DFT results

Crystal & System & Functional & Remark & Tensile surface stress along the 4.40 Å in-plane lattice vector (compression negative) [N/m] & Surface stress perpendicular to the 4.40 Å cell edge (tensile positive) [N/m] & Magnitude of the surface stress f$_{xy}$ (x along the 4.40 Å cell edge) [N/m] \\
\hline
free-standing rutile (P42/mnm) GeO$_{2}$(101) slab with 4 cation layers & clean slab & r2SCAN+rVV10 & not checked against measurements & 0.42 & 1.61 & 0.00 \\